First-principles data

crystal  case  method  remark  result
clean m-HfO<sub>2</sub>(-111)  surface Hf atom (bonded to 6 O, and to C of the adsorbate; 0.9 Å below the adsorbate-free surface's top heavy atom; one of 2 alike) beside the adsorbed product of the step CCTBA → CO* + C11H10Co2O5* (CCTBA dissociates at its Co-C bond), at a coverage of 0.76/nm²  HSE06 ΔSCF on r2SCAN+rVV10 geometries  its lab check passed, but had no case like this; the product may have lower forms; less sure, as electrons probably drifted into a level that the hole pulls down; less sure for a transition metal in a compound  Hf 4f7/2 core-level shift with respect to the substrate line -0.12 eV
Ru(0001)-(1×1)-H with H in all fcc hollows  Hf atom (in a molecule with no bond to the surface; bonded to 4 I) of intact adsorbed HfI4, at a coverage of 0.99/nm²  r2SCAN ΔSCF on r2SCAN+rVV10 geometries  not checked against measurements; a charge-transfer final state, so the main line may lie higher; less sure for a transition metal in a compound  work-function-corrected Hf 4f7/2 binding energy shift vs. Hf with 4 bonded I neighbours in HfI<sub>4</sub> vapour (Φ of the adsorbate-free surface added) -1.71 eV; final-state (FS) term of the Hf 4f7/2 CLS (ref. Hf bound to 4 I in HfI<sub>4</sub> gas, adsorbate-free surface WF added) -1.80 eV
bare (111)-oriented platinum surface  Hf atom (bonded to 3 N and 5 C) of intact adsorbed HfCp(NMe2)3, at a coverage of 0.94/nm²  PBEsol ΔSCF on r2SCAN+rVV10 geometries  not checked against measurements; less sure for a transition metal in a compound  core-level Hf 4f7/2 binding-energy shift (relative to Hf bonded to 3 N and 5 C in gaseous HfCp(NMe2)3, after adding the adsorbate-free surface's work function) 1.54 eV
low-cristobalite SiO<sub>2</sub> (101) facet terminated by single silanols at 4.9/nm²  Hf atom (in a molecule with no bond to the surface; bonded to 2 Cl and 10 C) of intact adsorbed HfCp2Cl2, at a coverage of 0.61/nm²  PBEsol ΔSCF on r2SCAN+rVV10 geometries  not checked against measurements; less sure for a transition metal in a compound  core-level Hf 4f7/2 binding-energy shift (relative to Hf bonded to 2 Cl and 10 C in gaseous HfCp2Cl2) 0.05 eV